Calculated properties

compound, symmetry, case, method, remark, result
(2×1)-reconstructed Si(100) carrying one Cl on every dimer atom, -, "etch step (*Ge)2SiCl2 → the surface without it + SiCl2(g) (SiCl2 leaving; once the site has reacted with 1 Cl2; Ge in place of two of the site's Si neighbours), surface unit cell of 1.18 nm²", r2SCAN+rVV10, this method missed its lab check on barriers; a lower path may exist; includes the strain of a crowded layer, reaction barrier 1.14 eV; reverse barrier from the adsorbed products 0.22 eV; overall activation barrier including product desorption (maximum energy increase from any state to a subsequent one) 1.23 eV
α-cristobalite SiO2(101) with 4.9 single silanols per nm², -, "etch step (*O)3GeF + HF(g) → (*O)2GeF2 + *OH (HF breaking the Ge-O back bond; Ge in place of the reacting Si atom), 1.63 nm² cell", HSE06-D3(BJ)//r2SCAN+rVV10, not checked against measurements, energy change on adsorption of the intact reactant (negative if bound) -0.62 eV; product energy minus the sum of the isolated reactant energies -0.13 eV; energy change on forming the product from the separated reactants at the most favourable site identified -0.19 eV
"aqueous conversion of [Ga(C3H6NO2)(H2O)4]²⁺ (octahedral, singlet, ligand bound by 1 amine N and 1 carboxyl O) to [Ga(C3H7NO2)(OH)(H2O)4]²⁺ (octahedral, singlet, ligand bound by 1 carboxyl O, protonated at amine N)", -, "balanced by liquid water; ligand, in any protonation state: L-alaninate", r2SCAN-D4/SMD//B3LYP-D4 with no outer waters, not checked against measurements, ΔG° at 25 °C -4.6 kJ/mol
aqueous-phase reaction of F⁻ with SiH2(OH)-Si(OH)3 (Si cluster model) that breaks the Si-Si bond, -, "3 additional explicit water molecules, 1 M etchant, associative mechanism", LC-ωPBE-D3(BJ)/SMD//B3LYP-D4, this method missed its lab check, "G_rel of the reactant complex (RC) at 25 °C, with the infinitely separated reactants set to zero 12.5 kJ/mol; free energy of intermediate 1 (adduct) at 25 °C with respect to the separated reactants 28.0 kJ/mol; Gibbs free energy ΔG at 25 °C of the second transition state, in which the Si–Si bond breaks, referenced to infinitely separated reactants 99.5 kJ/mol; second-intermediate free energy referenced to the free reactants (bond broken, entering group bonded to the centre, 25 °C) 94.2 kJ/mol; ΔG(TS3, 2 H transfers) vs. separated reactants at 25 °C 89.3 kJ/mol; Gibbs energy ΔG of the post-reactive complex relative to the reactants at infinite separation (25 °C) -87.2 kJ/mol"
"amorphous mixed oxide of indium, gallium and zinc in the atomic proportions 10:1:1", -, "O atom (bonded to 3 In and 1 Zn at 1.99 to 2.28 Å) (the higher in coupling of 2 such), melt-quench model no. 2, without defects", r2SCAN, such values missed their lab check; a learned potential made the glass, ¹⁷O quadrupole coupling constant (C_Q) 2.50 MHz; η_Q 0.44
the reaction Mo((CH3)3CN)2(N(CH3)2)2* + O* → Mo((CH3)3CN)2(CH3NCH2)(N(CH3)2)* + OH* on Mo(111), -, -, harmonic transition-state theory on RPBE//rev-vdW-DF2, -, "200 °C forward rate constant per site at unit coverages, log10(k/s⁻¹) 8.4; 300 °C forward rate constant per site at unit coverages, log10(k/s⁻¹) 9.1; 400 °C forward rate constant per site at unit coverages, log10(k/s⁻¹) 9.6; log10 of the reverse reaction rate per site in s⁻¹ at unit coverages and 300 °C 5.6"
C2H2 adsorbed on the hydrogen-terminated Si0.5Ge0.5(100) surface with a (2×1) dimer reconstruction and a single H on each dimer atom, -, "adsorbed without dissociation, 0.82/nm²", r2SCAN+rVV10, "one random arrangement of the alloy; at best metastable, as a reacted form is lower in r2SCAN+rVV10", change in vacuum level on adsorption -0.02 eV
dissociation of adsorbed C2H5 into C2H4* and H* on Si-terminated t-WSi2(112) (tetragonal), -, -, harmonic transition-state theory on rev-vdW-DF2, this method missed its lab check on barriers, log10(k_f/s⁻¹) at 200 °C -5.4; log10(k_f/s⁻¹) at 300 °C -2.2; log10(k_f/s⁻¹) at 400 °C 0.1; log10 of the reverse reaction rate per site in s⁻¹ at unit coverages and 300 °C 0.0
CHCHO* fragmentation step giving HCO* + CH* on an Rh(211) slab, -, -, r2SCAN+rVV10//rev-vdW-DF2, not checked against measurements; the slab's lower magnetic state isn't used, ΔE_r (each adsorbed species calculated separately) -0.71 eV
aqueous cleavage of the Ge-O bond of GeH(GeH3)2-OH (a cluster model of germanium) by F⁻, -, "3 additional explicit water molecules, 1 M etchant, associative mechanism", LC-ωPBE-D3(BJ)/SMD//B3LYP-D4, "this method missed its lab check; rough, as its top isn't a saddle", ΔG‡ at 25 °C (maximum rise in G from the reactants or any prior minimum) 89.5 kJ/mol; common logarithm of the transition-state theory (TST) rate per bond per second in 1 molar etchant at 25 °C -2.9
reaction Nb(CH3)3Cl2(g) + 6 SiH3Cl(g) → NbSi2(s) + 3 SiH2Cl2(g) + SiCl2(g) + 9/2 H2(g) + 3 CH4(g), -, -, ωB97M(2) with measured sublimation enthalpies and rev-vdW-DF2's formation energy of the solid, the same calculation in ωB97M-V missed its lab check, ΔH_r at 298 K -4.06 eV
wet-etch step in which aqueous HF cleaves the Si-Si bond of the SiH2(OH)-Si(SiH3)2GeH3 cluster representing SiGe, -, "3 additional explicit water molecules, 1 M etchant, associative mechanism", LC-ωPBE-D3(BJ)/SMD//B3LYP-D4, this method missed its lab check, "G_rel of the reactant complex (RC) at 25 °C, with the infinitely separated reactants set to zero 21.6 kJ/mol; Gibbs free energy of the first transition state (Si-F bond formation and 2 H transfers) relative to the separated reactants at 25 °C 53.7 kJ/mol; free energy of intermediate 1 (adduct) at 25 °C with respect to the separated reactants 52.8 kJ/mol; Gibbs free energy ΔG at 25 °C of the second transition state, in which the Si–Si bond breaks, referenced to infinitely separated reactants 78.6 kJ/mol; second-intermediate free energy referenced to the free reactants (bond broken, entering group bonded to the centre, 25 °C) 65.8 kJ/mol; Gibbs energy ΔG of the post-reactive complex relative to the reactants at infinite separation (25 °C) -69.0 kJ/mol"
gas-phase dissociative ionization e⁻ + W(vinyl)F5 → WF5⁺ + C2H3 + 2 e⁻, -, -, PBE0-D3(BJ)//ωB97X-D3(BJ), not checked against measurements, thermodynamic threshold (T = 0 K) 11.39 eV
Mo adatom on Si-terminated A15 Mo3Si(111), -, "ideal bulk truncation, energetically most favorable termination", PBEsol, not checked against measurements; its lowest form is Mo on Si's site plus Si adatom; this ideal face wouldn't be stable in equilibrium, E_f^eff at 300 °C (relative to stoichiometric bulk) 0.54 eV
gallium arsenide, F-43m, pure shear stress on the (110) plane in the [1-10] direction, RPBE, the same calculation in r2SCAN missed its lab check; another distortion may set in much earlier, ideal shear strength τ_max (first peak of true stress vs. strain) 6.02 GPa
organosilicate glass (SiCOH) with two methyl groups to three Si (modelled as Si27C18O45H54), -, "reaction Si-O + H2O → Si-OH + H-O of one molecule with one Si-O bond, at one 1.61 Å bond picked for a low transition state, with the attacked Si bonded to 4 O, and the leaving O to 2 Si at an angle of 133° to the bond, in the product", r2SCAN+rVV10, the glass is a bond-switching model, Si–O distance for the scissile bond (attacked to departing atom) 3.44 angstrom; distance between the attacked Si and the O of the molecule 1.62 angstrom; internuclear distance r from the transferred H to the O of the attacking molecule 1.84 angstrom; r(leaving O···transferred H) 0.97 angstrom
ferroelectric lithium tantalate, R3c, "P interstitial defect (P_i), best-case growth conditions for incorporation, μ_P = -0.16 eV with the elemental standard state as zero", r2SCAN with HSE06 band edges, a lower state may be missing; not checked against measurements, formation energy at the VBM for charge state +4 -9.98 eV; formation energy at the VBM for charge state +3 -7.43 eV; formation energy at the VBM for charge state +1 1.35 eV; formation energy at the VBM for charge state 0 5.91 eV; formation energy at the VBM for charge state -1 9.41 eV; formation energy at the VBM for charge state -2 14.66 eV
unsupported 6-cation-layer (001) slab cleaved from ferroelectric o-ZrO2 (Pca21), -, "polar axis c, each 1 by 2 cell of 53 Å² takes up 2 OH⁻ on the positive face and as many H⁺ on the negative, and has 1 O vacancy plus mid-film doping with 1 Sr for Zr", r2SCAN on r2SCAN+rVV10 geometries, not checked against measurements; sensitive to the arrangement of H; its sign can depend on which middle layer the dopants took, doping-induced change in the vacuum level difference (positive polar surface minus negative polar surface) -1.40 eV
O at the coincidence interface of Cu(111) with N-terminated WC-type TaN(0001), -, "substituting on the most open Cu site, one solute atom per 0.66 nm², matched at 4:3 surface cells, rotated by 30°, TaN strained by -0.6% and -0.6%", r2SCAN, "not checked against measurements; an idealized interface, with no sites tried inside the TaN; the solute relaxes over 1 Å off that site", "solute binding energy relative to an interstitial site in bulk Cu, negative if bound 0.41 eV"
"freestanding Hf0.5Zr0.5O2 membrane with (010) faces and 6 cation layers, derived from the monoclinic P21/c polymorph", -, "clean slab, biaxial strain ε = -1.5%, Hf planes alternating with Zr planes", LDA on r2SCAN+rVV10 geometries, not checked against measurements, "specific surface energy (mean of both faces, relative to the equally strained crystal) 1.62 J m-2; E_rel (ref. bulk m-phase, P21/c, at zero strain) 431.0 meV per cation; bulk energy difference ΔE (equally strained parent crystal minus unstrained monoclinic P21/c) -2.2 meV per cation; magnitude of the vacuum-level offset between the two faces 0.03 eV"
8-formula-unit anatase TiO2 cell containing 2 Al_Ti and 1 oxygen vacancy (V_O), -, "lowest arrangement found, (001) film at +2% biaxial strain, space group P-1", PBEsol, not checked against measurements, "lowest optical phonon frequency at q = 0 (23-atom cell, no non-analytic correction) 66 cm^-1; highest zone-centre optical phonon frequency in the 23-atom cell without LO-TO splitting 952 cm^-1"
monoclinic HfO2, P21/c, "C on O's site next to Sr on Hf's site, charge +4, at a 3-fold site of O, C1 symmetry, local vibrational mode: the highest of 4, mainly a stretch of O-C", r2SCAN, -, kinetic energy distribution (KED) fraction for the C atom in the defect 0.74; mode kinetic energy fraction on O at 1.28 Å from the defect C atom (higher value of 2 such neighbors) 0.17; KE(O)/KE(mode) for O at 1.28 Å from defect C (lower ratio of 2 such atoms) 0.05; fraction of the mode's kinetic energy on one O atom 1.29 Å from the defect C atom 0.04
InGaZnO4, P2/m, "interstitial N, Ga and Zn ordered in rows, charge +2, spin 1/2, about Cs symmetry, nucleus: In with 6 O at 2.11 to 2.23 Å, 4.46 Å from the atom with the most spin, mean of 2 alike", HSE06, the isotropic part lacks core polarization, indium-115 isotropic HFC constant 4.05 MHz; b(¹¹⁵In) (A∥ = a + 2b) 0.50 MHz
amorphous Al2O3 film surface with an areal OH density of 7.2/nm², -, "benzoic acid adsorbed, 1.11 nm² surface unit cell", transition-state theory on HSE06-D3(BJ)//r2SCAN+rVV10, not checked against measurements; includes a surface proton's move; one patch of a glass that a learned potential made; the slab has a lower form, "Arrhenius E_a for molecular desorption at 250 °C 1.58 eV; 150 °C rate constant for desorption as the intact molecule, as log10(k/s⁻¹) 0.2; 250 °C rate constant for desorption as the intact molecule, as log10(k/s⁻¹) 3.8; 350 °C rate constant for desorption as the intact molecule, as log10(k/s⁻¹) 6.2; 450 °C rate constant for desorption as the intact molecule, as log10(k/s⁻¹) 8.0"
amorphous In-Ga oxide (In:Ga = 1:1), -, "O atom (bonded to 2 In and 1 Ga; 3.09 Å from the defect) at an O vacancy holding one H (charge -1; as H on metal; the missing O was bonded to 3 In and 1 Ga; nearest metals In at 2.0 Å, Ga at 2.1 Å, In at 2.2 Å, In at 2.4 Å and Ga at 3.2 Å)", r2SCAN, "not checked against measurements; a learned potential made the glass; it may ionize in a larger cell; metals trap two of the electrons, and in HSE06 such forms are almost never as stable as charge +1; without the cell's charged background, about 0.2 eV higher per unit of positive charge; with the core hole its sign may differ", initial-state contribution to the O 1s binding energy shift from the average over O atoms in the defect-free film 0.53 eV; initial-state chemical shift of the O 1s XPS binding energy from the same atom's defect-free value 0.15 eV
β-Si3N4(0001) with 6.0 NH2 and 6.0 NH per nm², -, "etch step (*N)2(*NH)Si(OH) + HF(g) → (*N)2(*NH)SiF + H2O(g) (HF replacing OH), 1.50 nm² cell", HSE06-D3(BJ)//r2SCAN+rVV10 with a ωB97M-V cluster correction, not checked against measurements, energy change on adsorption of the intact reactant (negative if bound) -0.65 eV; ΔE_rxn with reactants and products at infinite separation -0.23 eV; final-state energy relative to the separated reactants (products still adsorbed) -0.70 eV; desorption energy E_des of the volatile product 0.48 eV
wurtzite gallium nitride, P6_3mc, "pair made of B on the Ga site and a Ga vacancy defect (BGa–VGa), N↑ − N↓ equivalent to 2 μB at q = -1 and 1 μB at q = -2", DD-r2SCAN, such values missed their lab check, emission bandwidth at 0 K for electron capture by a center of charge -1 0.42 eV; emission FWHM at 0 K for hole capture in charge state -2 0.38 eV
rhodium aluminide, Pm-3m, off-center N on the Al site, r2SCAN, -, defect relaxation volume (216-site supercell) 0.9 Å^3; minimum interatomic distance between the defect atom and Al 1.81 angstrom; distance of the N defect atom from the centre of its site 1.44 angstrom; Bader charge of the N defect atom -1.38 e
ZrO2 (Pca2₁) doped with Ge at 6.25% of the cation sublattice, -, "(001)-oriented film at -1% epitaxial strain, biaxial, one Zr30Ge2O64 special quasirandom structure, uniform switching through the t-phase", LDA, not checked against measurements, "activation barrier for ferroelectric switching 23.3 meV per formula unit; energy of the switched state relative to the initial state, with the dopant sites unchanged 9.7 meV per formula unit; ferroelectric polarization P_s along c, half of the total reversal 2P_s 51.0 μC/cm2"
"amorphous mixed oxide of indium, gallium and zinc in the atomic proportions 4:2:3", -, "Ga atom (bonded to 5 O at 1.86 to 2.00 Å), melt-quench model no. 4, without defects", LAK on r2SCAN geometries, such values missed their lab check; a learned potential made the glass, NQCC C_Q for Ga-71 7.5 MHz
the reaction CH3Cl* → CH3* + Cl* on Al/Ir-terminated IrAl(110), -, -, harmonic transition-state theory on r2SCAN+rVV10//rev-vdW-DF2, the same calculation in rev-vdW-DF2 missed its lab check on barriers, log10(k_f/s⁻¹) at 200 °C 5.3; log10(k_f/s⁻¹) at 300 °C 6.8; log10(k_f/s⁻¹) at 400 °C 7.9; log10 of the reverse reaction rate per site in s⁻¹ at unit coverages and 300 °C -3.2; log10 of the reactive sticking coefficient at 300 °C -3.8
"amorphous mixed oxide of indium, gallium and zinc in the atomic proportions 4:1:1", -, "O atom (of a hydroxyl; neighbours In at 2.07 Å (which has 5 O), In at 2.16 Å (6 O); H at 0.999 Å; 1.0 Å from the defect) at interstitial H (charge +1; as a hydroxyl; nearest metals In at 2.7 Å, In at 2.8 Å, In at 2.9 Å, In at 3.0 Å and In at 3.1 Å), smeared by 1 eV, energy axis anchored to the peak position measured for ZnO", r2SCAN with a full core hole, such values missed their lab check; a learned potential made the glass; includes a lasting rearrangement of the glass, "leading-edge position of the O K-edge XAS at σ_abs = 0.25 Mb 533.24 eV; O K-edge XAS intensity-weighted average energy (IWAE, 528–548 eV) 539.33 eV; 1st peak energy in O K-XANES (of 2 peaks) 534.7 eV; position of the 2nd of 2 oxygen K-edge absorption peaks 539.7 eV"